Computed values

| Compound | Symmetry | System | Theory | Remark | Calculated bandgap [eV] |
|---|---|---|---|---|---|
| Sc₂CoGa | Fm3̄m | (110) slab, d_slab = 6.8 Å | PBEsol+SOC | not the ground state | 0.00 |